1. InAl$_4$ (space group I4/mmm, #139): DFT-PBE (remark: doubtful: the k-mesh, or the interpolation on it, may be too coarse) density of states within about 0.4 eV of the Fermi level 0.442 states/eV per atom
2. Ga$_6$PNAs$_3$Sb (space group P1, #1): DFT (LDA) density of states within about 0.4 eV of the Fermi level 0.090 states/eV per atom
3. TiW$_3$ (space group Fm$\bar{3}$m, #225): DFT-PBE density of states within about 0.4 eV of the Fermi level 0.745 states/eV per atom
4. 1T-PtSe$_2$ (space group P$\bar{3}$m1, #164), neutral Pt vacancy, -2% biaxial strain in the (0001) plane, 27-atom supercell: PBE+D3(BJ) density of states within about 0.4 eV of the Fermi level 0.294 states/eV per atom
5. Ti$_4$C$_3$N (space group R$\bar{3}$m, #166), neutral N vacancy, 32 atoms/cell: DFT (r2SCAN) density of states within about 0.4 eV of the Fermi level 0.221 states/eV per atom
6. Al$_7$Ga (space group Fm$\bar{3}$m, #225): DFT-PBEsol density of states within about 0.4 eV of the Fermi level 0.391 states/eV per atom, energy of mixing from Al and Ga in the Fm-3m structure 5.337 meV/atom
7. IrSe$_2$ (space group Pa$\bar{3}$, #205): SCAN density of states within about 0.4 eV of the Fermi level 0.693 states/eV per atom
8. SnSi2Ge3 (space group P3m1), As substituting for Ge (next to 4 Si), 1 in 12: r2SCAN+rVV10 density of states within about 0.4 eV of the Fermi level 0.140 states/eV per atom
9. Ni$_3$RuGeSi (space group Pmn2$_1$, #31): DFT-PBEsol (remark: doubtful) density of states within about 0.4 eV of the Fermi level 0.582 states/eV per atom
10. CrNb$_3$S$_6$ (space group P6$_3$22, #182), neutral S vacancy, 40 atoms/cell: DFT-PBEsol density of states within about 0.4 eV of the Fermi level 0.292 states/eV per atom, spin polarisation near the Fermi level 47.86 %, net spin moment of the cell 12.05 μB, largest spin moment on one atom 2.720 μB
11. TiTaSi$_4$ (space group P2$_1$/m, #11): DFT-PBE density of states within about 0.4 eV of the Fermi level 0.426 states/eV per atom
12. Si$_2$CGe (space group P3m1, #156), neutral Si vacancy (4-fold site), 36 atoms/cell: DFT (LDA) density of states within about 0.4 eV of the Fermi level 0.163 states/eV per atom
13. NiAs-type NiBi(11$\bar{2}$0), film 8.2 angstroms in thickness: DFT (r2SCAN) density of states within about 0.4 eV of the Fermi level 0.641 states/eV per atom
14. Ge$_3$C (space group P$\bar{4}$m2, #115), neutral C on the Ge site (next to 4 Ge), 32 atoms/cell: GFN1-xTB (tight binding) density of states within about 0.4 eV of the Fermi level 0.069 states/eV per atom
15. AuAg$_2$ (space group P$\bar{3}$m1, #164): DFT-PBE (remark: doubtful) density of states within about 0.4 eV of the Fermi level 0.274 states/eV per atom
16. C15 Au$_2$Bi, neutral Au vacancy, 24 atoms/cell: DFT-PBE (remark: doubtful) density of states within about 0.4 eV of the Fermi level 0.288 states/eV per atom
17. C49 TiSi2 (space group Cmcm), neutral Ti vacancy, 30-atom cell: DFT-PBEsol density of states within about 0.4 eV of the Fermi level 0.285 states/eV per atom
18. MoN (space group P6$_3$/mmc, #194), neutral N vacancy, 32 atoms/cell: DFT-PBE density of states within about 0.4 eV of the Fermi level 0.437 states/eV per atom
19. HfZr2TiSi4 (space group Pm), neutral Ti-on-Zr antisite (site 2 of 2), 32-atom cell: DFT-PBEsol density of states within about 0.4 eV of the Fermi level 0.345 states/eV per atom
20. Ta5NbC3 (space group P1): DFT-PBEsol density of states within about 0.4 eV of the Fermi level 0.316 states/eV per atom
21. Ti$_2$WMoAl$_{12}$ (space group I4/mmm, #139), neutral Mo on the Ti site, 32 atoms/cell: DFT-PBEsol density of states within about 0.4 eV of the Fermi level 0.336 states/eV per atom
22. CsCl-type YCu: DFT (LDA) density of states within about 0.4 eV of the Fermi level 0.697 states/eV per atom
23. MgCuPI (space group Pmm2, #25), Te atom occupying a P lattice site, 25% Te-doped: DFT (LDA) (remark: doubtful) density of states within about 0.4 eV of the Fermi level 0.286 states/eV per atom
24. WV6N7 (space group R-3), neutral N interstitial, 28-atom cell: DFT (r2SCAN) density of states within about 0.4 eV of the Fermi level 0.478 states/eV per atom
25. Hf3Zr2Sn (space group Pmm2): r2SCAN+SOC density of states within about 0.4 eV of the Fermi level 0.836 states/eV per atom
26. CoTe2 (space group Pnnm): DFT (r2SCAN) density of states within about 0.4 eV of the Fermi level 0.765 states/eV per atom
27. FeCo4Pd (space group Cm): DFT-PBEsol (remark: doubtful) density of states within about 0.4 eV of the Fermi level 1.007 states/eV per atom
28. RuOCl$_2$, Fe atom occupying a Ru lattice site in a sheet, with 25% iron and -1% equibiaxial strain in the sheet plane: DFT-PBE (remark: doubtful) density of states within about 0.4 eV of the Fermi level 0.369 states/eV per atom, spin polarisation near the Fermi level -30.97 %
29. Sn$_2$Si$_3$C$_4$Ge (space group Cm, #8), neutral Sn on the Si site (next to 3 C), 30 atoms/cell: TPSS density of states within about 0.4 eV of the Fermi level 0.115 states/eV per atom
30. Ti$_2$InC (space group P6$_3$/mmc, #194): DFT (r2SCAN) density of states within about 0.4 eV of the Fermi level 0.329 states/eV per atom
31. rocksalt HfN (space group Fm$\bar{3}$m, #225), O atom occupying a N lattice site, substitution level 1/16: RPBE density of states within about 0.4 eV of the Fermi level 0.291 states/eV per atom
32. SnMoSe$_4$ (space group P2$_1$/m, #11): LDA (VWN) density of states within about 0.4 eV of the Fermi level 0.382 states/eV per atom